Q: What does r2SCAN+U shifted to the HSE06 gap give for triclinic Mn$_{3}$PaO$_{6}$ [#1]?
A: The calculated optical absorption onset relative to E$_{g}$ is 0.10 eV, the absorption threshold for vertical transitions at α = 10 μm⁻¹ is 2.68 eV, the α$_{direct}$ at λ = 589 nm is 0.00 per μm and the ideal PCE at 0.5 μm absorber thickness (direct transitions only) is 9.7 %.